DFT results

According to DFT (r2SCAN), Zr6AuBi (Pm-3) has an interband imaginary permittivity ε″ at 0.5 eV of 86, an interband imaginary permittivity ε″ at 0.75 eV of 63, an interband imaginary permittivity ε″ at 1 eV of 54, an interband imaginary permittivity ε″ at 1.25 eV of 60, an interband imaginary permittivity ε″ at 1.5 eV of 44 and an interband imaginary permittivity ε″ at 2 eV of 19. At the DFT (r2SCAN) level, Zr2Cu (I4/mcm) shows an interband imaginary permittivity ε″ at 0.5 eV of 103, an interband imaginary permittivity ε″ at 0.75 eV of 69, an interband imaginary permittivity ε″ at 1 eV of 51, an interband imaginary permittivity ε″ at 1.25 eV of 48, an interband imaginary permittivity ε″ at 1.5 eV of 29 and an interband imaginary permittivity ε″ at 2 eV of 19. According to DFT (r2SCAN), α-ThSi2-type ytterbium disilicide has an interband imaginary permittivity ε″ at 3 eV of 11 and an interband imaginary permittivity ε″ at 5 eV of 9.2. According to DFT (r2SCAN), TaNiRhCu (I-4m2) has an interband imaginary permittivity ε″ at 3 eV of 18 and an interband imaginary permittivity ε″ at 5 eV of 11. At the DFT (r2SCAN) level, SrIrSb (Pnma) shows an interband imaginary permittivity ε″ at 0.5 eV of 51, an interband imaginary permittivity ε″ at 0.75 eV of 43, an interband imaginary permittivity ε″ at 1 eV of 28, an interband imaginary permittivity ε″ at 1.25 eV of 19, an interband imaginary permittivity ε″ at 1.5 eV of 15 and an interband imaginary permittivity ε″ at 2 eV of 8.5. At the DFT (r2SCAN) level, ordered Sr0.5Ca0.5GaSn (P6_3/mmc) shows an interband imaginary permittivity ε″ at 0.5 eV of 2.1, an interband imaginary permittivity ε″ at 0.75 eV of 3.8, an interband imaginary permittivity ε″ at 1 eV of 5.3, an interband imaginary permittivity ε″ at 1.25 eV of 8.3, an interband imaginary permittivity ε″ at 1.5 eV of 16 and an interband imaginary permittivity ε″ at 2 eV of 32. According to DFT (r2SCAN), Nb3MoGa (Imma) has an interband imaginary permittivity ε″ at 3 eV of 23 and an interband imaginary permittivity ε″ at 5 eV of 14. According to DFT (r2SCAN), Rh3In2Sb (Cmcm) has an interband imaginary permittivity ε″ at 0.5 eV of 76, an interband imaginary permittivity ε″ at 0.75 eV of 41, an interband imaginary permittivity ε″ at 1 eV of 31, an interband imaginary permittivity ε″ at 1.25 eV of 26, an interband imaginary permittivity ε″ at 1.5 eV of 23 and an interband imaginary permittivity ε″ at 2 eV of 16. According to DFT (r2SCAN), LaNiZn (C2/m) has an interband imaginary permittivity ε″ at 3 eV of 14 and an interband imaginary permittivity ε″ at 5 eV of 5.4. At the DFT (r2SCAN) level, MgZn2Ga2 (I4/mmm) shows an interband imaginary permittivity ε″ at 0.5 eV of 13, an interband imaginary permittivity ε″ at 0.75 eV of 14, an interband imaginary permittivity ε″ at 1 eV of 18, an interband imaginary permittivity ε″ at 1.25 eV of 13, an interband imaginary permittivity ε″ at 1.5 eV of 16 and an interband imaginary permittivity ε″ at 2 eV of 37. At the DFT (r2SCAN) level, Ca12Rh5 (I4/m) shows an interband imaginary permittivity ε″ at 0.5 eV of 38, an interband imaginary permittivity ε″ at 0.75 eV of 35, an interband imaginary permittivity ε″ at 1 eV of 34, an interband imaginary permittivity ε″ at 1.25 eV of 30, an interband imaginary permittivity ε″ at 1.5 eV of 21 and an interband imaginary permittivity ε″ at 2 eV of 13. At the DFT (r2SCAN) level, CeMg3 (Fm-3m) shows an interband imaginary permittivity ε″ at 0.5 eV of 25, an interband imaginary permittivity ε″ at 0.75 eV of 33, an interband imaginary permittivity ε″ at 1 eV of 27, an interband imaginary permittivity ε″ at 1.25 eV of 25, an interband imaginary permittivity ε″ at 1.5 eV of 22 and an interband imaginary permittivity ε″ at 2 eV of 21. According to DFT (r2SCAN), Sn3SbAs4 (Cmmm) has an interband imaginary permittivity ε″ at 0.5 eV of 72, an interband imaginary permittivity ε″ at 0.75 eV of 18, an interband imaginary permittivity ε″ at 1 eV of 7.9, an interband imaginary permittivity ε″ at 1.25 eV of 22, an interband imaginary permittivity ε″ at 1.5 eV of 58 and an interband imaginary permittivity ε″ at 2 eV of 36. According to DFT (r2SCAN), Ti4AuSnC2 (P-6m2) has an interband imaginary permittivity ε″ at 0.5 eV of 36, an interband imaginary permittivity ε″ at 0.75 eV of 44, an interband imaginary permittivity ε″ at 1 eV of 54, an interband imaginary permittivity ε″ at 1.25 eV of 33, an interband imaginary permittivity ε″ at 1.5 eV of 23 and an interband imaginary permittivity ε″ at 2 eV of 22. At the DFT (r2SCAN) level, ScRuSb2 (P4/nmm) shows an interband imaginary permittivity ε″ at 3 eV of 13 and an interband imaginary permittivity ε″ at 5 eV of 8.2. According to DFT (r2SCAN), AuAlSn (C2/m) has an interband imaginary permittivity ε″ at 3 eV of 12 and an interband imaginary permittivity ε″ at 5 eV of 3.5.